First-principles data

[HSE12s] Ca2RuH6 in #225, (111) face, d_slab = 16.4 Å (remark: doubtful: it includes the strain energy of another functional's geometry): surface energy = 0.56 J/m2
[EAM (force field)] MgPdAu6 in #69, (110) face, d_slab = 11.7 Å: surface energy = 0.88 J/m2
[MEAM (force field)] TiPt2 in #71, (010) face, d_slab = 5.7 Å: surface energy = 3.00 J/m2
[DFT (r2SCAN)] Co4PtNi in P6/mmm, (11-20) surface, 6.0 Å film: surface energy = 2.17 J/m2
[DFT (LDA)] Ag2CrGaF8 in #65, (010) face, d_slab = 7.6 Å (remark: doubtful: it includes the strain energy of another functional's geometry): surface energy = 0.17 J/m2
[HISS+SOC] ScTlGeBr6 in #149, (11-20) face, d_slab = 10.5 Å (remark: doubtful: it includes the strain energy of another functional's geometry): surface energy = 0.13 J/m2
[SevenNet-l3i5 (machine-learned potential)] KPrTe4 in P4/nbm, (100) surface, 10.2 Å film: surface energy = 0.31 J/m2
[MACE-MPA-0 (machine-learned potential)] CaYO4 in #8, (010) face, d_slab = 5.6 Å: surface energy = 0.81 J/m2
[DFT (LDA)] BaPdInSn2 in #107, (100) face, d_slab = 4.8 Å (remark: doubtful: it includes the strain energy of another functional's geometry): surface energy = 0.88 J/m2
[r2SCAN+SOC] LaScZn2 in #123, (110) face, d_slab = 9.7 Å: surface energy = 1.04 J/m2
[HSEsol] WIr3 in #221, (111) face, d_slab = 8.9 Å (remark: doubtful: it includes the strain energy of another functional's geometry): surface energy = 2.82 J/m2
[PET-OMAD-S (machine-learned potential)] ZnSiSb2 in #122, (110) face, d_slab = 8.5 Å: surface energy = 0.60 J/m2
[DFT-PBEsol] TiRh2Al in #139, (100) face, d_slab = 6.2 Å: surface energy = 2.43 J/m2
[r2SCAN+D3(BJ)+SOC] PtPd3 in #187, (11-20) face, d_slab = 8.2 Å (remark: doubtful: it includes the strain energy of another functional's geometry): surface energy = 2.38 J/m2
[SevenNet-0 (machine-learned potential)] CaLaPTe in #160, (11-20) face, d_slab = 10.8 Å: surface energy = 0.80 J/m2
[DFT (r2SCAN)] HfTa5Mn6 in #65, (010) face, d_slab = 19.4 Å (remark: doubtful: it includes the strain energy of another functional's geometry): surface energy = 2.83 J/m2
[DFT-PBEsol] FePt5Zn4 in P4/mmm, (110) surface, 7.9 Å film: surface energy = 2.01 J/m2
[PET-OMAD-S (machine-learned potential)] ZrAuZn2 in #225, (110) face, d_slab = 6.7 Å: surface energy = 1.32 J/m2
[DFT-PBEsol] cadmium(II) sulfide (CdS) in #160, (11-20) face, d_slab = 6.2 Å: surface energy = 0.44 J/m2
[DFT-PBEsol] Ti5In4Al in #123, (101) face, d_slab = 8.7 Å: surface energy = 1.74 J/m2
[DFT (r2SCAN)] Zr4C2TeSe in #187, (11-20) face, d_slab = 3.5 Å: surface energy = 1.38 J/m2
[TM] SrBiO2Cl in #11, (010) face, d_slab = 4.2 Å (remark: doubtful: it includes the strain energy of another functional's geometry): surface energy = 0.53 J/m2
[DFT-PBEsol] half-Heusler ZrIrAs, (110) face, d_slab = 12.9 Å: surface energy = 1.89 J/m2
[SevenNet-0 (machine-learned potential)] Co2Pd3Ni4 in #12, (110) face, d_slab = 10.2 Å: surface energy = 1.78 J/m2
[WC] Rh2NiIn3 in P-3m1, (10-10) surface, 3.9 Å film (remark: doubtful: it includes the strain energy of another functional's geometry): surface energy = 1.47 J/m2
[HISS+SOC] HfMoGe in #62, (001) face, d_slab = 12.4 Å (remark: doubtful: it includes the strain energy of another functional's geometry): surface energy = 2.57 J/m2
[DFT-PBEsol] InBP2 in #160, (11-20) face, d_slab = 3.6 Å: surface energy = 0.22 J/m2
[rMS-RPBEl] Nb8In in I4/mmm, (110) surface, 13.9 Å film (remark: doubtful: it includes the strain energy of another functional's geometry): surface energy = 2.54 J/m2
[hybrid DFT (HSE06)] Hf2Zr2CN in Cmmm, (100) surface, 3.8 Å film (remark: doubtful: it includes the strain energy of another functional's geometry): surface energy = 2.26 J/m2
[EAM (force field)] ZrPd2Cu in #59, (100) face, d_slab = 9.1 Å: surface energy = 1.69 J/m2
[N12] NbIr2 in #141, (101) face, d_slab = 7.7 Å (remark: doubtful: it includes the strain energy of another functional's geometry): surface energy = 3.24 J/m2
[hybrid DFT (HSE06)] CdZn4Se4Te in #160, (11-20) face, d_slab = 6.1 Å: surface energy = 0.28 J/m2